DFT results

r2SCAN+U run on CaFe3Si2O8(OH) [P21/c] finished: electron occupation of the 3d subshell per iron atom = 6.0, occupied Fe 3d band center relative to the valence band maximum = -4.55 eV, electron occupation of the 1s subshell per hydrogen atom = 0.3, occupied H 1s band center relative to the valence band maximum = -7.76 eV, electron occupation of the 3p subshell per silicon atom = 0.9, occupied Si 3p band center relative to the valence band maximum = -6.09 eV
r2SCAN+rVV10 run on C₁₃H₁₂BF₂N₃ [#2] finished: electron occupation of the 2p subshell per nitrogen atom = 3.2, occupied N 2p band center relative to the valence band maximum = -5.60 eV, electron occupation of the 2p subshell per fluorine atom = 5.5, occupied F 2p band center relative to the valence band maximum = -5.39 eV
r2SCAN run on Mg₃Ir₃Ga₂B [#189] finished: electron occupation of the 2p subshell per boron atom = 2.7, occupied B 2p band centre relative to EF = -5.05 eV
r2SCAN+rVV10 run on Cs₂H₂Te [#15] finished: electron occupation of the 5p subshell per tellurium atom = 5.4, occupied Te 5p band center relative to the valence band maximum = -0.28 eV